Within RPBE//rev-vdW-DF2, the reaction Ru(Me-amd)2(CO)2(g) → Ru(s) + 2 CH3NC(CH3)NCH2(g) + 2 CO(g) + H2(g) (Me-amd: N,N'-dimethylacetamidinate) (remark: this method missed its lab check, putting depositions too far uphill) is found to have an electronic energy of reaction of 3.76 eV, a reaction free energy at 200 °C with each gas at 1 bar of 0.52 eV, a reaction free energy at 300 °C with each gas at 1 bar of -0.05 eV and a reaction free energy at 400 °C with each gas at 1 bar of -0.63 eV.
the overall reaction Mo(CH2CHCH2)4(g) + 6 HCHO(g) → Mo(s) + 6 C2H2(g) + 6 CO(g) + 10 H2(g) was studied in optB88-vdW//rev-vdW-DF2 (remark: this method missed its lab check, putting depositions too far uphill), where its electronic energy of reaction equals 15.55 eV, its reaction free energy at 200 °C with each gas at 1 bar equals 2.95 eV, its reaction free energy at 300 °C with each gas at 1 bar equals 0.82 eV and its reaction free energy at 400 °C with each gas at 1 bar equals -1.34 eV.
the reaction Rh(cod)Cp(g) + 13 HCOOH(g) → Rh(s) + 26 CO(g) + 43/2 H2(g) (cod: 1,5-cyclooctadiene) was studied in RPBE//rev-vdW-DF2 (remark: this method missed its lab check, putting depositions too far uphill), where its electronic energy of reaction equals 27.07 eV, its reaction free energy at 200 °C with each gas at 1 bar equals -0.94 eV, its reaction free energy at 300 °C with each gas at 1 bar equals -5.61 eV and its reaction free energy at 400 °C with each gas at 1 bar equals -10.32 eV.
Within rev-vdW-DF2, the reaction Ir(CH2CHCHCH2)Cp(g) + 47/2 N2O(g) → Ir(s) + 9 CO2(g) + 47/2 N2(g) + 11/2 H2O(g) (remark: this method missed its lab check, putting depositions too far uphill) is found to have an electronic energy of reaction of -57.05 eV, a reaction free energy at 200 °C with each gas at 1 bar of -67.71 eV, a reaction free energy at 300 °C with each gas at 1 bar of -69.73 eV and a reaction free energy at 400 °C with each gas at 1 bar of -71.79 eV.
the reaction 1/2 [Cu(Me-amd)]2(g) + [AlI3]2(g) + 5/2 H2(g) → CuAl2(s) + CH3CHNCH3(g) + HCN(g) + 6 HI(g) (Me-amd: N,N'-dimethylacetamidinate) was studied in RPBE//rev-vdW-DF2 (remark: this method missed its lab check, putting depositions too far uphill), where its electronic energy of reaction equals 6.52 eV, its reaction free energy at 200 °C with each gas at 1 bar equals 3.10 eV, its reaction free energy at 300 °C with each gas at 1 bar equals 2.48 eV and its reaction free energy at 400 °C with each gas at 1 bar equals 1.87 eV.
the reaction Co(CO)3(NO)(g) + 2 SiH3CH3(g) → CoSi2(s) + 3 CO(g) + 2 H2(g) + NO(g) + 2 CH4(g) was studied in optB88-vdW//rev-vdW-DF2 (remark: this method missed its lab check, putting depositions too far uphill), where its electronic energy of reaction equals 1.80 eV, its reaction free energy at 200 °C with each gas at 1 bar equals -1.22 eV, its reaction free energy at 300 °C with each gas at 1 bar equals -1.81 eV and its reaction free energy at 400 °C with each gas at 1 bar equals -2.40 eV.
the overall reaction MoF5(g) + (13/8) Si2H6(g) = MoSi2(s) + (5/4) SiF4(g) + (39/8) H2(g) was studied in RPBE//rev-vdW-DF2 (remark: this method missed its lab check, putting depositions too far uphill), where its electronic energy of reaction equals -6.71 eV, its reaction free energy at 200 °C with each gas at 1 bar equals -8.15 eV, its reaction free energy at 300 °C with each gas at 1 bar equals -8.42 eV and its reaction free energy at 400 °C with each gas at 1 bar equals -8.69 eV.
Within RPBE//rev-vdW-DF2, the reaction 15 Ni2Si(s) + Ni(iPr-amd)2(g) → Ni31Si12(s) + Si3N4(s) + 15/2 C(s) + 17/2 CH4(g) (iPr-amd: N,N'-diisopropylacetamidinate) (remark: this method missed its lab check, putting depositions too far uphill) is found to have an electronic energy of reaction of -8.46 eV, a reaction free energy at 200 °C with each gas at 1 bar of -13.56 eV, a reaction free energy at 300 °C with each gas at 1 bar of -14.46 eV and a reaction free energy at 400 °C with each gas at 1 bar of -15.34 eV.